{"formula": "monoclinic SbGaTe3", "sg": "P2_1/m", "xc": "MACE-MPA-0+D3(BJ) (machine-learned potential)", "lowest zone-centre optic mode frequency (negative when imaginary) [cm^-1]": 20.42}
{"formula": "NbPd2Al", "sg": "P4/mmm", "case": "at 6 GPa", "xc": "MACE-MPA-0 (machine-learned potential)", "lowest zone-centre optic mode frequency (negative when imaginary) [cm^-1]": 112.9}